Compound & System & Functional & Remark & net Si deposition per ALD cycle at 400 °C [atoms/nm²] & net Ti deposition per ALD cycle at 400 °C [atoms/nm²] \\
\hline
thermal ALD of TiSi2 on Si/Ti-terminated C54-TiSi2(131) (axes a < b < c) from Ti(N(CH3)2)2Cl2, then SiH4, then H2 & doses: 10 Pa for 2 s then 100 Pa for 10 s then 100 Pa for 10 s, with 5 s purges & a mean-field microkinetic model on r2SCAN+rVV10//rev-vdW-DF2 (worse than guessing on published processes) & this model missed its lab check; growth from the precursor alone may be false; the model has no sink for the precursor's carbon, so any that stays limits growth; some by-products' volatility is assumed; saturation is unsure, as dense layers rebuild the surface; self-limited growth, with solid Si3N4 favoured; not yet steady & 0.38 & 0.19 \\